Simulation summary

Crystal  Space group  Case  Functional  Average volume per atom [Å3/atom]
Si3C  #44  -  HSE06  14.9
Sr2AuSb  #123  -  r2SCAN  30.7
Mg5ZnTe6  #162  -  r2SCAN  25.9
ScNi4Au  #216  +3.6% uniaxial deformation along [111]  r2SCAN  13.1
Al2S2Te  #109  -  WC  25.0
SrInAlTeSe3  #39  -  r2SCAN  30.8
La5TiAl2C2  I4/mmm  -  PET-MAD-S 1.6 (machine-learned potential)  25.5
TaV2Mo5  #139  -  HISS  14.9